Calculated properties

SrLu2O4 (Pnma), at 300 K | r2SCAN meta-GGA | median heat-carrier speed in the least thermally conductive direction 2.0 km/s | κ-weighted median phonon lifetime for transport along the least conductive direction 21 ps
AlCl3 (C2/m), at 600 K | r²SCAN+rVV10 | median phonon group velocity (heat-carrying modes, κ$_{max}$ direction) 2.5 km/s | median lifetime of phonons carrying heat along the best-conducting direction 3.8 ps
monoclinic AuO (C2/c, no. 15), temperature: 600 K | r2SCAN meta-GGA | median heat-carrier speed in the least thermally conductive direction 0.98 km/s | κ-weighted median phonon lifetime for transport along the least conductive direction 11 ps
trigonal CF$_2$Sc$_2$ (P$\bar{3}$m1, no. 164), temperature: 600 K | r²SCAN+rVV10 | median phonon group velocity (heat-carrying modes, κ$_{max}$ direction) 3.4 km/s | median lifetime of phonons carrying heat along the best-conducting direction 1.1 ps
Ca2ZrSe4 (Pbam), at 300 K | r²SCAN+rVV10 | median heat-carrier speed in the least thermally conductive direction 1.5 km/s | κ-weighted median phonon lifetime for transport along the least conductive direction 4.2 ps
tetragonal OPrSbZn (P4/nmm, no. 129), temperature: 600 K | r2SCAN meta-GGA | median heat-carrier speed in the least thermally conductive direction 1.6 km/s | κ-weighted median phonon lifetime for transport along the least conductive direction 11 ps
orthorhombic ClO$_2$SbSr (Cmcm, no. 63), temperature: 300 K | r2SCAN meta-GGA | median heat-carrier speed in the least thermally conductive direction 1.7 km/s | κ-weighted median phonon lifetime for transport along the least conductive direction 15 ps
RbVO2(IO3)2 (P-1), at 300 K | r2SCAN meta-GGA | median phonon group velocity (heat-carrying modes, κ$_{max}$ direction) 1.3 km/s | median lifetime of phonons carrying heat along the best-conducting direction 3.6 ps
NiGa2Se4 (P-3m1), at 600 K | r²SCAN+rVV10 | median heat-carrier speed in the least thermally conductive direction 1.3 km/s | κ-weighted median phonon lifetime for transport along the least conductive direction 75 ps
orthorhombic CuIP$_4$Se$_4$ (Cmce, no. 64), temperature: 300 K | r²SCAN+rVV10 | median heat-carrier speed in the least thermally conductive direction 1.0 km/s | κ-weighted median phonon lifetime for transport along the least conductive direction 19 ps
monoclinic Bi$_2$Ca$_2$O$_2$S$_3$ (C2/m, no. 12), temperature: 300 K | r2SCAN meta-GGA | median phonon group velocity (heat-carrying modes, κ$_{max}$ direction) 1.9 km/s | median lifetime of phonons carrying heat along the best-conducting direction 4.6 ps
1T-PtS$_2$, temperature: 300 K | r²SCAN+rVV10 | median heat-carrier speed in the least thermally conductive direction 0.77 km/s | κ-weighted median phonon lifetime for transport along the least conductive direction 58 ps
orthorhombic CaIn$_2$S$_4$ (Cccm, no. 66), temperature: 300 K | r2SCAN meta-GGA | median heat-carrier speed in the least thermally conductive direction 1.2 km/s | κ-weighted median phonon lifetime for transport along the least conductive direction 5.1 ps
Cs2V4O9 (P42/m), at 300 K | r²SCAN+U | median phonon group velocity (heat-carrying modes, κ$_{max}$ direction) 1.4 km/s | median lifetime of phonons carrying heat along the best-conducting direction 1.7 ps
BiAu3O6 (C2/m), at 600 K | r2SCAN meta-GGA | median heat-carrier speed in the least thermally conductive direction 1.1 km/s | κ-weighted median phonon lifetime for transport along the least conductive direction 2.5 ps
NaErO2 (R-3m), at 300 K | r2SCAN meta-GGA | median heat-carrier speed in the least thermally conductive direction 2.0 km/s | κ-weighted median phonon lifetime for transport along the least conductive direction 19 ps